Computed values

r2SCAN+rVV10 predicts that ScTiTe4 (P2/m) has an E_f of -0.96 eV per atom.
r2SCAN+rVV10 predicts that SiSe2 (P2_1/c) has an E_f of -0.50 eV per atom. Experimentally, SiSe2 (phase not stated) has a formation enthalpy of -177.6 kJ/mol (single crystal, 298.15 K, fluorine combustion calorimetry).
r2SCAN+rVV10 gives a random alloy of ZnSn0.875Si0.125As2 (I-42d) an E_f of -0.24 eV per atom.
r2SCAN meta-GGA predicts that NiRhBO5 (Cc) has an E_f of -1.32 eV per atom.
r2SCAN meta-GGA predicts that a configurationally random alloy of (Ag0.3665Cu0.6335)2ZnSnS4 (I-42m) has an E_f of -0.53 eV per atom.
r2SCAN meta-GGA gives a configurationally random alloy of Sr(In0.25Y0.75)2O4 (Pnma) an E_f of -3.27 eV per atom.
r2SCAN+rVV10 predicts that ThTe2Br2 (C2/m) has an E_f of -1.43 eV per atom.
r2SCAN meta-GGA gives BiCuPtS3 (P2_12_12_1) an E_f of -0.47 eV per atom.